According to r2SCAN+rVV10, rhombohedral Ce1 K3 Se8 Y3 (space group R-3m) has a mh* (ab plane) of 0.79 m0 and an effective mass of holes in the c direction of 9.9 m0.

According to r2SCAN meta-GGA, hexagonal Ca2 O8 Sn3 (space group P6_3mc) has a mh* (ab plane) of 37 m0 and an effective mass of holes in the c direction of 11 m0.

According to r2SCAN+U, rhombohedral Fr1 Ni1 O9 P3 (space group R32) has a mh* (ab plane) of 17 m0 and an effective mass of holes in the c direction of 13 m0.

According to r2SCAN+U, Co2As2O5 (space group P-1) has a hole effective mass at 11° from the b axis of 7.1 m0, a hole eff. mass (29° from [11−1]) of 14 m0 and a hole eff. mass (18° from [1−11]) of 22 m0.

According to r2SCAN+rVV10, orthorhombic In2 Se3 Te1 Tl2 (space group Fmm2) has a mh* along b of 0.22 m0, an effective mass of holes in the c direction of 0.61 m0 and a hole eff. mass (a direction) of 1.6 m0.

According to r2SCAN meta-GGA, trigonal O15 Sr5 Ta4 (space group P-3c1) has a mh* (ab plane) of 6.9 m0 and an effective mass of holes in the c direction of 12 m0.

At the r2SCAN meta-GGA level, monoclinic Ca2 O6 Sc1 Ta1 (space group P2_1/c) shows a hole effective mass mh* at 11° from the (001) normal of 2.3 m0, a hole effective mass at 11° from the a axis of 5.2 m0 and a mh* along b of 6.2 m0.

According to r2SCAN+rVV10, monoclinic Hf2 Mn1 Se6 Tl2 (space group C2/m) has a hole eff. mass (10° from [101]) of 0.28 m0, a hole effective mass at 20° from the a axis of 1.5 m0 and a mh* along b of 3.0 m0.

At the r2SCAN+rVV10 level, 1T-Gd2CCl2 shows a mh* (ab plane) of 1.2 m0.

At the r2SCAN+rVV10 level, monoclinic Bi1 Rb1 S4 Si1 (space group P2_1/c) shows a mh* along b of 1.3 m0, an effective mass of holes at 17° to the bc-plane normal of 3.6 m0 and a valence-band hole effective mass at an angle of 17° to c of 6.7 m0.

At the r2SCAN meta-GGA level, tetragonal O3 S1 Zn4 (space group I-42m) shows a mh* (ab plane) of 1.5 m0 and an effective mass of holes in the c direction of 1.8 m0.

According to r2SCAN+U, BaLa3Cr3TiO12 (space group P2/c) has a hole effective mass mh* at 2° from the (001) normal of 4.1 m0, a hole effective mass at 2° from the a axis of 12 m0 and a mh* along b of 34 m0.